Calculated properties

compound & symmetry & method & result \\
\hline
PdNb2O6 & C2/c & DFT-r2SCAN & EFG tensor eigenvalue V_zz for Nb 4.74 ×10²¹ V/m²; asymmetry parameter η of the Nb EFG tensor 0.63; abs(C_Q) for Nb 36.7 MHz; highest zero-field quadrupole resonance frequency of the Nb nuclei 5.91 MHz \\
Sc-Ni-Zn-Ga compound Sc4NiZn2Ga & R-3m & DFT-r2SCAN & EFG tensor eigenvalue V_zz for Ni 1.48 ×10²¹ V/m²; asymmetry parameter η of the Ni EFG tensor 0.00; abs(C_Q) for Ni 5.79 MHz; highest zero-field quadrupole resonance frequency of the Ni nuclei 2.89 MHz; EFG tensor eigenvalue V_zz for Zn 0.70 ×10²¹ V/m²; asymmetry parameter η of the Zn EFG tensor 0.00 \\